Calculated properties

Task: estimate the r2SCAN result for an N vacancy near the interface of a SiO₂ layer on the polar faces of GaN (GaN side of interface 2, the N-face (0001̄) of GaN facing SiO₂, 3.2 Å in, 4 Ga neighbours) (remark: one site in one model; one charge is only metastable; the same calculation in HSE06 missed its lab check).
Answer: ε(+1/0) − E_VBM, GaN 2.37 eV

Q: What does PBEsol give for a perovskite SrTiO₃ supercell of 8 formula units with 2 Ti replaced by Er and 1 O removed (lowest-energy config. found, stress = 0, SG P1, pseudocubic a ≤ b ≤ c) (remark: not checked against measurements)?
A: The cell parameter a is 3.967 Å, the unit-cell dimension b is 3.969 Å, the cell parameter along the c axis is 4.039 Å, the formula-unit volume is 63.60 Å3, the average cation–anion–cation bond angle between linked octahedra is 160.9 ° and the maximum deviation of the cell angles from 90° is 0.2 °.

Task: estimate the r²SCAN+rVV10 result for polar orthorhombic (Pca21) Hf0.5Zr0.5O2 with Ca on 3.12% of the cation sites and Ta on 6.25% of the cation sites (stress-free, one quasi-random Zr15Hf14Ta2CaO64 cell).
Answer: effective coordination of Ta atoms 6.7, average length of bonds to Ta 2.047 Å, effective coordination of Hf atoms 6.7, average length of bonds to Hf 2.131 Å, effective coordination of Zr atoms 6.7 and average length of bonds to Zr 2.143 Å

Q: What does r²SCAN+rVV10 give for the reaction Al-O + CH3OH → Al-OCH3 + H-O of one molecule with one Al-O bond in a-LaAlO₃ (at one 1.78 Å bond picked for a low transition state and for a low product, with the attacked Al bonded to 4 O, and the leaving O to 3 Al and 1 La at angles of 91°, 92° and 175° to the bond) (remark: a learned potential made the glass)?
A: The ZPVE contribution to the reactant-complex energy (w.r.t. the infinitely separated molecule and glass) is 0.14 eV.

Q: What does r²SCAN ΔSCF on r²SCAN+rVV10 geometries give for a surface Ga atom (bonded to 3 N, and to Cl of the adsorbate; level with the adsorbate-free surface's top heavy atom; one of 2 alike) beside intact adsorbed ZrCl4 on clean GaN(101̄0) surface (at a coverage of 1.01/nm²) (remark: its lab check passed, but had no case like this)?
A: The Ga 2p3/2 chemical shift referenced to the substrate's own Ga 2p3/2 line is 0.38 eV, the initial-state contribution to the substrate-referenced gallium 2p3/2 binding-energy shift is 0.28 eV and the final-state contribution to the Ga 2p3/2 core-level shift relative to the substrate peak is 0.10 eV.

Task: estimate the RPBE//rev-vdW-DF2 result for the reaction Al(N(CH3)2)3* → Al(N(CH3)2)2* + N(CH3)2* on Al-terminated RuAl(100) precovered with 1.9 chd per nm² (1.61 nm² cell, chd: 1,3-cyclohexadiene) (remark: the layer rearranges into a higher form than its reference, and a lower one may exist; the reactant is unbound in this method, so this means little).
Answer: reaction barrier measured from the adsorbed reactant 0.65 eV

Q: What does r²SCAN+rVV10//rev-vdW-DF2 give for the dissociation of adsorbed NH into adsorbed H and N on Al-terminated Ni₂Al₃(101̄1) (remark: not checked against measurements)?
A: The ΔEr (each adsorbed species calculated separately) is -0.55 eV.

Q: What does PBE0-D3(BJ)/SMD//B3LYP-D4 give for hydrolytic cleavage of the silicon–oxygen bond of the SiO₂ model compound Si(OH)₂F-OSi(OH)₃ by H2O in an aqueous medium (no extra explicit H2O, [etchant] = 1 M, associative mechanism) (remark: this method missed its lab check)?
A: The Gibbs free energy of activation ΔG‡ at 25 °C for the greatest climb from the reactants or any previously reached minimum is 125.9 kJ/mol and the log10 k (Eyring, per bond, k in s⁻¹, 25 °C, pure water) is -9.3.

Task: estimate the PBEsol on HSE06 geometries result for the Ta_Al defect in α-aluminum oxide [R3̄c, No. 167] (charge 0, spin 1, about C3 symmetry, nucleus: Ta with 6 O at 2.04 to 2.12 Å, part of the defect and with the most spin).
Answer: site spin magnetisation (Voronoi-cell integration) 1.338 electrons

Q: What does HSE06 give for B on N's site next to B on N's site in h-BN [P63/mmc] (at the measured lattice, charge +1, spin 1/2, about Cs symmetry, nucleus: B with 2 N at 1.41 to 1.42 Å and 1 B at 1.62 Å, 1.62 Å from the atom with the most spin, mean of 2 alike)?
A: The e²qQ/h for ¹¹B is 4.28 MHz, the electric field gradient asymmetry parameter is 0.09, the site spin magnetisation (Voronoi-cell integration) is -0.003 electrons, the s-projected spin magnetization within the atom's PAW sphere is -0.003 electrons and the p-orbital spin population in the atom's PAW sphere is -0.008 electrons.

Task: estimate the r2SCAN result for an In atom (bonded to 6 O; 3.71 Å from the defect) at interstitial H (charge -1; as a hydroxyl; nearest metals In at 2.7 Å, Zn at 2.7 Å, Zn at 2.7 Å, Ga at 2.9 Å and Zn at 3.0 Å) in amorphous In-Ga-Zn oxide (In:Ga:Zn = 2:1:2) (remark: such values missed their lab check, which had only other elements; a learned potential made the glass; metals trap two of the electrons, and in HSE06 such forms are almost never as stable as charge +1; includes a lasting rearrangement of the glass).
Answer: ¹¹⁵In quadrupole coupling C_Q (eQV_zz/h) 157 MHz and quadrupolar asymmetry parameter ηQ 0.57

Q: What does LAK on r²SCAN geometries give for an In atom (bonded to 5 O and 1 H; to 5 O without the defect; 1.80 Å from the defect) at interstitial H (charge -1; as H on metal; nearest metals In at 1.8 Å, In at 1.8 Å, Ga at 3.0 Å, Ga at 3.1 Å and In at 3.3 Å) in amorphous In-Ga oxide (In:Ga = 2:1) (remark: such values missed their lab check, which had only other elements; a learned potential made the glass; usually not the lowest form at this charge)?
A: The ¹¹⁵In quadrupole coupling C_Q (eQV_zz/h) is 221 MHz.

Q: What does r²SCAN+rVV10 give for the band of the symmetric C-H stretch of CH2 bonded to C and Zn (one mode per cell) at the reacting site after the step ZnEt2 → ZnEt* + Et* on bare Ru(0001) (1.0 nm² cell) (remark: not checked against measurements; the product may have lower forms)?
A: The IR intensity per cell with the field normal to the surface is 8.1 km/mol.

Task: estimate the RPBE on r²SCAN geometries result for Mn migration by the vacancy mechanism in RhAl [Pm-3m] (on Rh's site, paired with a vacancy of Rh) (remark: not checked against measurements).
Answer: Eb(solute–vacancy), with Eb > 0 for attraction -0.09 eV

Q: What does PBEsol ΔSCF on HSE06 geometries give for a C atom (bonded to 4 Si at 1.84 to 1.92 Å; 3.1 Å from the defect's centre; 1.9 Å into the 4H-SiC from the interface) at a C vacancy (charge +2; 3.7 Å into the 4H-SiC from the interface) in a stack of SiO₂ on (11̄00) 4H-SiC (remark: atoms' shifts narrowly missed their lab check; one small model of the interface)?
A: The C 1s core-level shift relative to the mean binding energy inside defect-free 4H-SiC is 1.12 eV, the initial-state contribution to the C 1s core-level shift relative to the mean line position inside defect-free 4H-SiC is 1.19 eV and the final-state contribution to the C 1s core-level shift relative to the mean line inside defect-free 4H-SiC is -0.07 eV.

Q: What does HSE06 ΔSCF on r²SCAN+rVV10 geometries give for a C atom (in a molecule with no bond to the surface; bonded to 3 H and N; one of 4 alike) of intact adsorbed Mo(NtBu)2(NMe2)2 on trimethylsilylated α-cristobalite SiO₂(101) (2.4 OSiMe3/nm², 2.4 OH/nm²) (at a coverage of 0.61/nm²) (remark: not checked against measurements; one of several forms of this termination)?
A: The shift in C 1s binding energy relative to C bonded to 3 H and N in the gas-phase Mo(NtBu)2(NMe2)2 molecule is -0.85 eV.

Q: What does rev-vdW-DF2 give for the reaction HCOOH* → COOH* + H* on Ir(211) precovered with 1.8 CH2CHCH2 per nm² (1.09 nm² cell) (remark: this method missed its lab check on clean surfaces' barriers; the clean surface's value is doubtful)?
A: The transition-state energy relative to that on the clean surface, both referenced to the gas phase is 0.08 eV.

Task: estimate the r²SCAN+rVV10 result for the S_O defect near the amorphous Al₂O₃/1L MoS₂ interface (at a depth of 3.6 Å in amorphous Al₂O₃ from interface 1, 3-fold coordinated by Al) (remark: one site in one model; includes a wider rearrangement of the stack; not converged with the cell's size; the same calculation in HSE06 missed its lab check).
Answer: Fermi level at the +2/0 charge-state crossover, relative to the monolayer MoS₂ VBM 0.49 eV

Task: estimate the RPBE on rescaled r²SCAN geometries result for the Clᵢ defect in MoP (molybdenum phosphide) [P6̄m2, No. 187] (in 1 bar HCl + 1 bar H₂, provided no compound precipitates) (remark: not checked against measurements).
Answer: log₁₀ ceq (dissolved Cl atoms per host atom, T = 100 °C) -107.8, log₁₀ ceq (dissolved Cl atoms per host atom, T = 400 °C) -62.4 and log₁₀ ceq (dissolved Cl atoms per host atom, T = 800 °C) -41.2

Q: What does binary-encounter-Bethe (BEB) theory on G0W0 levels//ωB97X-D3(BJ) give for gaseous B(OEt)2 (name: diethoxoboron) (remark: not checked against measurements)?
A: The total electron impact ionisation cross-section at 70 eV is 16.6 Å², the total electron impact ionisation cross-section at 100 eV is 16.4 Å², the total electron impact ionisation cross-section at 200 eV is 13.3 Å², the total electron impact ionisation cross-section at 500 eV is 7.94 Å² and the total electron impact ionisation cross-section at 1000 eV is 4.84 Å².

Task: estimate the r²SCAN-D4/SMD//B3LYP-D4 with no outer waters and a literature proton hydration energy result for the aqueous equilibrium [Ag(C3H2O4)(H2O)2]⁻ ⇌ [Ag(C3H2O4)(OH)]²⁻ + H2O + H⁺ (ligand, in any protonation state: malonate) (remark: the same calculation in ωB97M-V/SMD missed its lab check; the method's mean absolute error on like measurements is 4.0 log units).
Answer: acid ionization constant (pK_a) at 25 °C 11.0

Q: What does r²SCAN with HSE06 band edges give for the Arᵢ defect in zinc-blende cadmium sulphide (optimal growth conditions for doping, Ar at 0 eV on a chemical-potential scale where the pure element is 0) (remark: a lower state may be missing; not checked against measurements)?
A: The formation energy E_f of the defect with charge 0 for a Fermi level at the top of the valence band is 2.87 eV and the formation energy (EF = Eg/2) is 2.87 eV.

Q: What does rev-vdW-DF2 on r²SCAN+rVV10 geometries give for one Cl atom on free-standing graphene with a V2 defect (as landed) (remark: the spin state depends on the k-mesh)?
A: The total spin magnetic moment is 0.00 μ_B.

Task: estimate the r2SCAN result for Cu substituting for Al at the coincidence interface of NiAl(110) with Si-terminated 3C-SiC(111) (one solute atom per 1.16 nm², matched at 10:14 surface cells, rotated by 10.9°, SiC strained by 1.4% and -0.6%) (remark: this method missed its lab check; an idealized interface, with no sites tried inside the SiC; includes a transfer of charge that parted faces wouldn't have).
Answer: Rice-Wang strengthening energy per solute atom (positive = strengthening, negative = embrittling), solute remaining on the SiC surface 2.11 eV and solute-induced change in the work of separation per unit area, with the solute left on the SiC fracture surface 0.29 J/m2